Simulation summary

Calculations on In6Mg2N in Fm-3m with PET-MAD-S 1.6 (machine-learned potential) yield a volume per atom of 22.7 Å3/atom. With PET-MAD-S 1.6 (machine-learned potential), we obtain for Na2CdZnF6 in Fm-3m a ΔE_f of -2.61 eV per atom. Calculations on BMn2Pd in Cmcm with GGA-PBEsol (remark: not the ground state) yield a theoretical energy band gap of 0.00 eV. With SevenNet-l3i5 (machine-learned potential), we obtain for I3InK in R-3 a bulk modulus B_0 of 8 GPa. With LDA, we obtain for Mn2P in I4/mcm a DOS within ~0.2 eV of E_F of 1.185 states/eV per atom. With GGA-PBEsol, we obtain for Mg2PbS4Zn in Pm a ΔE_f of -0.92 eV per atom. Calculations on Bi2FeO6 in Pnnm with PBEsol+DMFT yield a max. long-lived d moment (PM state) of 2.622 Bohr magnetons and a max. instantaneous d moment of 2.949 Bohr magnetons. With PBEsol+U, we obtain for delafossite PdCoO2 in R-3m a DOS within ~0.2 eV of E_F of 0.123 states/eV per atom. With OFR2, we obtain for Co3Ir in Imm2 ((001) in-plane biaxial strain of +1.6%) a net spin moment of 1.33 μB per atom. With HLE17, we obtain for Au4Ag2Cd3 in C2/m a DOS within ~0.2 eV of E_F of 0.286 states/eV per atom. Calculations on BaCaCdP2 in Cmc21 with AM05 yield an orientationally averaged effective hole mass (harmonic average) of 0.303 m_0. With PET-OMAD-S (machine-learned potential), we obtain for Zr3MoC4 in I4/mmm a G_VRH of 154.0 GPa, a Hill-averaged Young's modulus of 380.4 GPa, an elastic tensor component C11 of 506.9 GPa, an elastic tensor component C12 of 109.8 GPa, an elastic tensor component C13 of 98.11 GPa and an elastic tensor component C33 of 525.6 GPa.